First-principles data

When BaPdCu (Imma, orthorhombic) is calculated with a learned potential, on slabs that it relaxed and DFT didn't, the mean surface energy of the equilibrium shape, from slabs that a learned potential relaxed and DFT didn't is 0.64 J/m², the share of the equilibrium shape on its main form of face, from slabs that a learned potential relaxed and DFT didn't is 18 %, the flatness of the equilibrium shape, from slabs that a learned potential relaxed and DFT didn't is 1.03, the elongation of the equilibrium shape, from slabs that a learned potential relaxed and DFT didn't is 1.02 and the sphericity of the equilibrium shape, from slabs that a learned potential relaxed and DFT didn't is 0.97.
We ran HSE06 on Y2Zr5O13 (P1) and found that its calculated least direct gap is 5.62 eV and its calculated band gap with spin-orbit coupling is 5.54 eV.